Li2AgSn (#216); DFT-r2SCAN; density 5.70 g/cm³; energy above competing phases -28 meV/atom; cohesive energy 2.69 eV/atom; states at Fermi level 0.26 per eV per atom
MgGa(HPO4)(PO4)·2H2O (#4); r2SCAN+rVV10; density 2.90 g/cm³; energy above competing phases 11 meV/atom; cohesive energy 4.73 eV/atom
Ba3HoCr4(PO4)8 (#5); r2SCAN+U; density 4.12 g/cm³; energy above competing phases 42 meV/atom
Ta4Ge4P (#1), ISPIN = 1; DFT-r2SCAN; density 11.67 g/cm³; cohesive energy 5.72 eV/atom; states at Fermi level 0.45 per eV per atom
Pt32N (P-43m), no spin; DFT-r2SCAN; density 20.76 g/cm³; cohesive energy 5.60 eV/atom; states at Fermi level 1.546 per eV per atom
Sr5P8 (#12); DFT-r2SCAN; density 3.38 g/cm³; energy above competing phases 2 meV/atom; cohesive energy 3.84 eV/atom
KInTe2 (#140); r2SCAN+rVV10; density 5.01 g/cm³; cohesive energy 3.03 eV/atom
barium antimonate (#162); r2SCAN+rVV10; density 5.63 g/cm³; energy above competing phases -132 meV/atom; cohesive energy 4.90 eV/atom
Sc3O (#182); DFT-r2SCAN; density 3.53 g/cm³; energy above competing phases 33 meV/atom; cohesive energy 5.31 eV/atom; states at Fermi level 0.91 per eV per atom
Ta2Se (#129); r2SCAN+rVV10; density 12.92 g/cm³; energy above competing phases -6 meV/atom; cohesive energy 6.93 eV/atom; states at Fermi level 0.63 per eV per atom
Ba7Al4Sb9 (#59); r2SCAN+rVV10; density 5.09 g/cm³; energy above competing phases -11 meV/atom; cohesive energy 3.78 eV/atom; states at Fermi level 0.03 per eV per atom; vs observed: density 5.14 g/cm³ (orthorhombic, single crystal, X-ray density)
MgCr2O4 (Fd-3m); r2SCAN+U; density 4.39 g/cm³; energy above competing phases -54 meV/atom; vs observed: density 4.429 g/cm³ (spinel)
CaFe2O4-type magnesium aluminate; DFT-r2SCAN; density 3.96 g/cm³; energy above competing phases 91 meV/atom; cohesive energy 6.06 eV/atom; vs observed: MgAl2O4 (Fd-3m): cohesive energy 6.101 eV per atom; MgAl2O4 (spinel, Fd-3m): density 3.55 g/cm³ (given as specific gravity)
ikunolite (Bi4S3); DFT-r2SCAN; density 7.32 g/cm³; energy above competing phases 38 meV/atom; cohesive energy 2.84 eV/atom; states at Fermi level 0.09 per eV per atom; vs observed: density 7.97 g/cm³ (ikunolite)
CaPdSn2 (#63); DFT-r2SCAN; density 6.86 g/cm³; energy above competing phases -10 meV/atom; cohesive energy 3.86 eV/atom; states at Fermi level 0.31 per eV per atom
Pd13Ga5 (#12); DFT-r2SCAN; density 10.89 g/cm³; energy above competing phases -3 meV/atom; cohesive energy 4.30 eV/atom; states at Fermi level 0.25 per eV per atom
RbNbSBr4 (#85); DFT-r2SCAN; density 3.43 g/cm³; energy above competing phases 58 meV/atom; cohesive energy 3.50 eV/atom
Sc2Ir3Si4 (Cmce); DFT-r2SCAN; density 9.48 g/cm³; energy above competing phases 45 meV/atom; cohesive energy 6.33 eV/atom; states at Fermi level 0.38 per eV per atom
Sr4Bi6O19 (#197); DFT-r2SCAN; density 6.91 g/cm³; energy above competing phases 66 meV/atom; cohesive energy 4.17 eV/atom
Ba3ZnO4 (#167); DFT-r2SCAN; density 6.02 g/cm³; energy above competing phases 28 meV/atom; cohesive energy 4.86 eV/atom
Cu2ZnGeTe2S2 (#1); DFT-r2SCAN; density 5.38 g/cm³; energy above competing phases 55 meV/atom; cohesive energy 3.30 eV/atom
Pt15GeB16 (Cm); DFT-r2SCAN; density 14.05 g/cm³; energy above competing phases 81 meV/atom; cohesive energy 6.01 eV/atom; states at Fermi level 0.19 per eV per atom
GdSbBr6 (#5); r2SCAN+rVV10; density 4.57 g/cm³; energy above competing phases 23 meV/atom; cohesive energy 3.36 eV/atom
ordered Ag2Te0.5S2.5 (#87); r2SCANh; density 6.14 g/cm³; energy above competing phases 105 meV/atom